First-principles data

Formula & Case & Theory & Remark & log₁₀ of the equilibrium fractional surface coverage of the undissociated molecule at 250 °C, reactions excluded \\
\hline
SiOCH model surface of methylated a-SiO2 (2.8 Si-CH3/nm², 1.4 OH/nm²) & butylsilane adsorbed, 1.45 nm² surface unit cell, gas-phase pressure of 10 Pa & transition-state theory on r2SCAN+rVV10 & not checked against measurements; one patch of a glass that a learned potential made; the slab may have a lower form & -8.3 \\